4H-silicon by PBEsol0 -> computed E_g (direct) 2.669 eV; vs measured: Si (phase not stated): smallest direct gap = 3.4 eV (4 K)
PtNi6Au [P4/mmm], -2.25% biaxial strain in the (001) plane, other dimensions held by r²SCAN -> DOS near E_F (about ±0.2 eV) 1.244 states/eV per atom, spin polarization near E_F -76.06 %, maximum local spin moment 0.772 μB
Ba2ULi2S5 [C2/m, no. 12] by optB88-vdW+U+SOC -> m_e* 0.42 m0
2H-cuprous aluminate by HSE06 -> cell parameter a 2.856 Å, cell length c 11.31 Å, ρ 5.095 g/cm³, average nearest-neighbor distance 1.877 Å, shortest bond length from Cu to its first coordination sphere 1.866 Å, longest Cu bond length in the first coordination shell 1.866 Å; vs measured: a = 2.863, c = 11.314 Å (delafossite, 2H); CuAlO2 (rhombohedral, R-3m): density = 5.104 g/cm³ (X-ray)
RbKCdO2 [I4mm], -1.5% biaxial strain in the (001) plane by HSE06 -> strong-absorption edge at α = 10 × 10⁴ cm⁻¹ 4.204 eV, R(589 nm) 8.044 %, n at 589 nm 1.792, extinction coefficient at 589 nm 0.000, n at 193 nm 1.807, extinction coefficient at 193 nm 0.925
LiLuPtGe [F-43m, no. 216] by optB86b-vdW -> lowest zone-centre optic mode frequency (negative when imaginary) 127.5 cm^-1
ordered AlTe0.5Se0.5 [P3m1, no. 156] by evGW0@r2SCAN -> computed energy gap 2.02 eV
YPo [Fm-3m, no. 225] by PBEsol -> DOS near E_F (about ±0.2 eV) 0.644 states/eV per atom, mean magnitude of the group velocity on the Fermi surface 7.141 10⁵ m/s